First-principles data

Calculations on BaV6O11 (P63/mmc) with r²SCAN+U yield a rigidity modulus μ of the isotropic aggregate of 81.9 GPa, a tensile modulus (isotropic) of 215 GPa and an aggregate Poisson's ratio of 0.310.

Calculations on skutterudite CeFe4P12 with vdW-DF3-opt2 yield a calculated direct band gap of 0.52 eV. As measured, CeFe4P12 (Im-3) has an optical gap of 0.23 eV (filled skutterudite, optical).

With r²SCAN+rVV10, we obtain for B1 AgBr a cohesive energy per atom of 2.76 eV per atom. In the lab, it shows a cohesive energy of 119 kcal/mol, or 2.58 eV per atom (six-coordinate structure).

With vdW-DF3-opt2, we obtain for euclase (BeAlSiO4(OH)) a calculated electronic band gap of 5.46 eV.

Calculations on alpha-BeH2 (Ibam) with PBE0 yield an incompressibility of 25 GPa.

Calculations on rocksalt SrS (Fm-3m) with HSE06 hybrid DFT yield an electronic contribution to the dielectric constant of 4.20. Experimentally, SrS (Fm-3m) has an electronic permittivity of 4.36 (rock-salt).

Calculations on BaV2O6·H2O (P212121) (on the r2SCAN structure) with r²SCAN with its own U and V yield a calculated electronic band gap of 4.70 eV.

With r²SCAN+D3, we obtain for In2BP3O12 (P63/m) a calculated direct band gap of 4.92 eV.